Simulation summary

HSE06 at r2SCAN's lattice gives a nearest-neighbor S_{As}–As_{Ga} pair in cubic GaAs (charge +1, C3v symmetry) a ⟨d(S–Ga)⟩ (defect S, 3 neighbors, 64-site cell, 1 k-point) of 2.352 Å.